Calculated properties

[r²SCAN] monoclinic AuNiSn₃ in P2₁/c, (001) facet, 8.4 Å film: DOS near EF (about ±0.2 eV) = 0.337 states/eV per atom
[GGA-PBEsol] GeZr₂, thin film exposing the (100) face, about 10 Å thick: DOS near EF (about ±0.2 eV) = 1.122 states/eV per atom
[GGA-PBEsol] cubic EuHg in Pm3̄m, (110) facet, 13.4 Å film (remark: doubtful): DOS near EF (about ±0.2 eV) = 1.495 states/eV per atom
[MS0] monoclinic Cd₄SSe₃ in C2/m: DOS near EF (about ±0.2 eV) = 0.152 states/eV per atom
[HSEsol] hexagonal PdS₂V in P6̄m2, (112̄0) facet, 7.7 Å film: DOS near EF (about ±0.2 eV) = 0.453 states/eV per atom
[HISS] BaBi3 in Pm-3m, (111) surface, 11.7 Å film: DOS near EF (about ±0.2 eV) = 0.483 states/eV per atom
[HSE] epsilon1-Cu₃Ge, (001) facet, 9.0 Å film: DOS near EF (about ±0.2 eV) = 0.243 states/eV per atom
[r²SCAN] orthorhombic Al₂HfIr in Cmcm, (010) facet, 4.8 Å film: DOS near EF (about ±0.2 eV) = 0.903 states/eV per atom
[HSE] cubic Al₂BRh₆ in Fm3̄m, (111) facet, 9.0 Å film (remark: doubtful): DOS near EF (about ±0.2 eV) = 0.392 states/eV per atom
[r²SCAN] tetragonal GaPd₂Y₂ in P4/mbm (remark: doubtful): DOS near EF (about ±0.2 eV) = 0.456 states/eV per atom
[HSE] tetragonal TiV₃ in P4/nmm, (100) facet, 8.9 Å film: DOS near EF (about ±0.2 eV) = 0.803 states/eV per atom
[r²SCAN] Ga₂PdSc₄Zn, thin film exposing the (112̄0) face, about 9 Å thick ({110} on the underlying cubic axes): DOS near EF (about ±0.2 eV) = 0.751 states/eV per atom